HSE06 run on ordered Cd0.5Zn0.5O (P3m1, #156) finished: calculated bandgap energy = 1.49 eV